Simulation summary

As substituting for S (site 2 of 2) in Ag2In2S3Te (C2) (1 in 12) was studied in HSE06, where its substitution energy E_sub equals 1.62 eV.
Within LDA, a (100) thin film of cobalt diselenide (about 9 Å thick) is found to have a mean density of states in a window of roughly ±0.2 eV centred on EF of 0.627 states/eV per atom.